Computed values

face-centered cubic Au(111), 11.8 Å film
functional: r2SCAN+D3(BJ)
E_vac − E_F: 5.2 eV
expt.: work function = 5.31 eV (fcc, (111) face)

HfZrTi4N6 (hafnium zirconium titanium nitride) in C2/m, neutral Hf-on-Ti antisite defect (Hf_Ti) (site 1 of 2), 24-atom cell, from the pure elements
functional: PET-OMAD-S (machine-learned potential)
energy of formation: 0.1 eV

TiTa2NbAl12 in Pmmm, neutral Al vacancy (site 1 of 6), 32-atom cell, from the pure elements
functional: PET-OMat-S (machine-learned potential)
energy of formation: 2.1 eV

Fe2P-type Pt2Ge(10-10), 5.9 Å film
functional: DFT-PBEsol
E_vac − E_F: 5.1 eV